Computed values

According to DFT-r2SCAN, an O atom (bonded to 1 In, 1 Ga and 2 Zn; 3.08 Å from the defect) at an O vacancy holding two H (charge +2; as one H on metal and a hydroxyl; the missing O was bonded to 2 In, 1 Ga and 1 Zn; nearest metals Ga at 1.7 Å, Zn at 2.0 Å, In at 2.6 Å, In at 2.9 Å and Ga at 3.1 Å) in low-density amorphous InGaZnO4 (5.53 g/cm³) (remark: such values missed their lab check; a learned potential made the glass; the sign means little, as η is near 1) has a C_Q(¹⁷O) of 1.35 MHz and an EFG asymmetry parameter η of 0.98.